| formula | case | functional | remark | transition-state energy relative to the separated reactants [eV] | ETS − EIS, with the adsorbed state as initial state (IS) [eV] |
|---|---|---|---|---|---|
| OH-terminated amorphous SiO₂ (4.1 OH nm⁻²) | reaction O-[C4H12NSi]* + HfCp(OMe)3 → O-Hf(C5H5)(OMe)2* + [C4H12NSi]OMe (HfCp(OMe)3 = (cyclopentadienyl)trimethoxohafnium) at a full inhibitor layer of bis(dimethylamino)dimethylsilane (bound by SiMe2(NMe2)2 + H* → SiC4H12N* + C2H7N; 2.1 per nm²), less one molecule per cell,, 1.45 nm² periodic slab model | rev-vdW-DF2//r2SCAN+rVV10 | not checked against measurements; from a constrained structure, not a true saddle; one patch of a glass that a learned potential made; the reference layer relaxed to a lower form; the slab has a lower form | 0.85 | 1.64 |